Task: estimate the HSE06-D3(BJ)//r2SCAN+rVV10 result for the reaction Sb(CH3)3(g) → Sb(CH3)2* + CH3* (dissociative adsorption) at two neighbouring rebonded atoms at a step's foot (bare Si and bare Si) on otherwise H-covered Si(001)-2×1 with rebonded SB steps (4.73 nm² cell) (remark: r2SCAN+rVV10 missed its lab check on barriers).
Answer: activation barrier (from the adsorbed state) 1.46 eV, transition-state energy (relative to the separated reactants) -0.32 eV and reverse barrier 3.02 eV

Task: estimate the r2SCAN+rVV10 result for the etch step (*O)3Si(SH) + HCl(g) → (*O)3SiCl + H2S(g) (HCl replacing SH) on α-cristobalite SiO2(101) with 4.9 single silanols per nm² (1.63 nm² cell) (remark: this method missed its lab check on barriers; a higher saddle may lie on the way; a lower path may exist; the saddle covers only a later part of the step).
Answer: activation barrier (from the adsorbed state) 1.24 eV, transition-state energy (relative to the separated reactants) 0.88 eV and overall barrier (largest rise from any state to a later one, desorption included) 1.24 eV

Task: estimate the rev-vdW-DF2//r2SCAN+rVV10 result for the reaction HfCp2Me2 → C12H15Hf* + H* (by C-H scission; HfCp2Me2 = bis(cyclopentadienyl)dimethylhafnium) on clean (0001) facet of Ru (1.01 nm² cell) (remark: r2SCAN+rVV10 missed its lab check on barriers; a lower path may exist).
Answer: activation barrier (from the adsorbed state) 0.58 eV and transition-state energy (relative to the separated reactants) -1.03 eV

Task: estimate the rev-vdW-DF2//r2SCAN+rVV10 result for the etch step *TiF + *F → TiF2(g) (the Ti is an adatom, and takes F from the terrace) on Ti(0001) at a terrace loading of 7.6 F/nm² (1.19 nm² cell) (remark: not checked against measurements; its electronic state is in doubt; r2SCAN+rVV10's magnetism here may be an artefact; the initial surface has a lower form).
Answer: activation barrier 0.44 eV

Task: estimate the rev-vdW-DF2//r2SCAN+rVV10 result for the reaction Me* → CH2* + H* (ligand's decomposition on a metal; following CH4 → Me* + H) on unpassivated Ir(111) surface (1.02 nm² cell).
Answer: activation barrier 0.38 eV and reverse barrier 0.33 eV

Task: estimate the RPBE//r2SCAN+rVV10 result for the reaction Cl* + H* → HCl(g) (recombinative desorption) at two neighbouring top atoms (Si-Cl and Ge-H) on H/Si(111) surface, H-covered everywhere but the reaction site (1.15 nm² cell) (remark: r2SCAN+rVV10 missed its lab check on barriers; a state with two lone dangling bonds may have a lower, spin-polarized form; the saddle may be that of another motion).
Answer: activation barrier 2.40 eV, reverse barrier (from the adsorbed products) 0.03 eV and overall barrier (largest rise from any state to a later one, desorption included) 2.45 eV

Q: What does ωB97M-V//r2SCAN+rVV10 give for the reaction NH3(g) → NH2* + H* (dissociative adsorption; NH2 goes to the Al atom and H to the N atom) at two top atoms that surface each other across a trough (bare Al and bare N) on bare AlN(101̄0) (1.23 nm² cell) (remark: r2SCAN+rVV10 missed its lab check on barriers)?
A: The activation barrier (from the adsorbed state) is 0.24 eV, the transition-state energy (relative to the separated reactants) is -1.65 eV and the reverse barrier is 0.41 eV.

Task: estimate the r2SCAN+rVV10 result for the reaction Mo(CO)6 → Mo(CO)5* + CO* (dissociative adsorption) on bare Al(111) (1.10 nm² cell) (remark: this method missed its lab check on barriers).
Answer: activation barrier (from the adsorbed state) 0.77 eV, transition-state energy (relative to the separated reactants) 0.41 eV, reverse barrier 1.03 eV and overall barrier (largest rise from any state to a later one) 0.77 eV

Task: estimate the rev-vdW-DF2//r2SCAN+rVV10 result for the etch step (*C)3SiH + H(g) → (*C)2SiH2 + *C• (H• breaking the Si-C back bond, from the Si side) on (0001) face of 4H-SiC with one hydrogen atom bonded to every surface silicon atom (0.98 nm² cell) (remark: r2SCAN+rVV10 missed its lab check on barriers; a lower path may exist; on the hexagonally stacked one of this polytype's two terraces; semilocal DFT tends to lower or remove radicals' barriers).
Answer: activation barrier (from the adsorbed state) 0.38 eV, transition-state energy (relative to the separated reactants) 0.31 eV, reverse barrier -0.04 eV and overall barrier (largest rise from any state to a later one) 0.42 eV

Q: What does optB88-vdW//r2SCAN+rVV10 give for the reaction benzaldehyde → C7H6O* (in which its C bonds to the surface's N) on clean TiN(100) surface (1.16 nm² cell) (remark: r2SCAN+rVV10 missed its lab check on barriers)?
A: The activation barrier (from the adsorbed state) is 1.00 eV and the transition-state energy (relative to the separated reactants) is -1.06 eV.

Task: estimate the HSE06-D3(BJ)//r2SCAN+rVV10 result for the etch step (*NH)2(*O)Si(OH) + H2O(g) → (*NH)(*O)Si(OH)2 + *NH2 (H2O breaking the Si-N back bond) on amorphous Si₂N₂O with 1.7 × 10¹⁴ NH₂/cm², 3.4 × 10¹⁴ OH/cm² and 3.4 × 10¹⁴ NH/cm² (at the Si that starts bonded to O at 1.62, O at 1.66, N at 1.70 and N at 1.73 Å, whose 1.73 Å bond breaks, 1.18 nm² cell) (remark: r2SCAN+rVV10 missed its lab check on barriers; its edge-sharing tetrahedra may be unusually reactive; one patch of a glass that a learned potential made; one site of one small amorphous model; the surface is metastable, as it has a lower form).
Answer: activation barrier (from the adsorbed state) 1.55 eV, transition-state energy (relative to the separated reactants) 0.84 eV and reverse barrier 1.64 eV

Task: estimate the rev-vdW-DF2//r2SCAN+rVV10 result for the reaction C2H2N3* + H2 → triazole + H* at a full inhibitor layer of 1,2,4-triazole (bound by triazole + OH* → C2H2N3* + H2O; 2.7 per nm²) on a-Al₂O₃ (7.2 OH/nm²) (1.11 nm² cell) (remark: r2SCAN+rVV10 missed its lab check on layers' densities and losses; one patch of a glass that a learned potential made; the slab has a lower form).
Answer: activation barrier (from the adsorbed state) 2.59 eV, transition-state energy (relative to the separated reactants) 2.54 eV, reaction energy (from the separated reactants to the adsorbed products) 1.80 eV, reaction energy (from the separated reactants to the separated products) 2.54 eV and desorption energy of the gaseous product 0.75 eV